Simulation summary

compound	space group	case	method	remark	result
asymmetric 48.9° grain boundary (1 -4 0)/(-10 -2 7) (Σ51) in L12 Al3Li	-	-	r2SCAN	-	radius of the largest interstitial hole, to the nearest nucleus 2.29 Å
surface reaction SiHCl$_{3}$(a) → SiCl$_{3}$(a) + H(a) on the Si termination of HfSi(210) (unit cell axes b < c < a)	-	-	optB88-vdW//rev-vdW-DF2	the same calculation in rev-vdW-DF2 missed its lab check; it probably has a faster way to split	activation barrier from the adsorbed reactant 0.01 eV; energy of the transition state relative to the gas-phase reactant -1.67 eV
the gas-phase dissociative ionization e⁻ + Mo(O)Et → MoEt⁺ (rearranged) + O + 2 e⁻	-	-	CCSD(T)//ωB97X-D3(BJ)	not checked against measurements; some of this molecule's thresholds have a large triples correction	thermochemical threshold energy at 0 K 12.87 eV
GaN:Y (50 cat%), layered hexagonal structure with the layers fixed flat	-	cell and ions relaxed to zero stress, single Ga$_{24}$Y$_{24}$N$_{48}$ SQS cell	r2SCAN+rVV10	-	mean Bader charge of Ga 1.58 e; mean Bader charge of Y 1.98 e; mean Bader charge of N -1.78 e
zirconium(III) nitride	Fm-3m	vacancy-mediated migration of copper, replacing zirconium, with a zirconium-site vacancy as its partner	r2SCAN	-	Bader charge of Cu (in the lowest state) 0.48 e; magnetic moment of Cu (in the lowest state) 0.0 μB; relaxation volume (in the lowest state) -1.1 Å³; shortest Cu-N distance (in the lowest state) 1.82 Å
gas-phase silylation TS for BBr$_{3}$ + Si$_{2}$H$_{6}$ → BBr$_{2}$SiH$_{3}$ + SiH$_{3}$Br	-	S = 0 pathway	ωB97X-D3(BJ)	-	B-Br distance (breaking bond) 2.02 Å; B-Br Mayer bond order (breaking bond) 1.02; Si-Si distance (breaking bond) 2.79 Å; Si-Si Mayer bond order (breaking bond) 0.30; B-Si distance (forming bond) 2.13 Å; B-Si Mayer bond order (forming bond) 0.71
amorphous Si$_{3}$N$_{4}$ film surface with NH$_{2}$ and NH site densities of 4.3 and 4.3 nm⁻², respectively	-	reaction Mo(CO)6 → Mo(CO)5* + CO at a full inhibitor layer of benzotriazole (bound by benzotriazole + NH2* → C6H4N3* + NH3; 3.4 per nm²), 1.16 nm² surface unit cell, gas-phase pressure of 10 Pa	transition-state theory on r2SCAN+rVV10	not checked against measurements; a higher saddle may lie on the way; from a constrained structure, not a true saddle; its edge-sharing tetrahedra may be unusually reactive; one patch of a glass that a learned potential made; the constraint may raise the top; the slab has a lower form; with estimated vibrations	log10 of the prefactor of the reaction from the adsorbed state in s⁻¹ (250 °C) 12.2; log10 of the rate constant of the reaction from the adsorbed state in s⁻¹ (250 °C) -19.1
molybdenum	Im-3m	oxygen in an interstitial position, most favorable site, O 6-fold coordinated to Mo, μ_O referenced to H$_{2}$O consumed and H$_{2}$ formed	PBEsol on rescaled r2SCAN geometries	the same calculation in r2SCAN missed its lab check on heats of solution	solution energy (without zero-point energy) 2.39 eV; solution energy (with zero-point energy from r2SCAN) 2.15 eV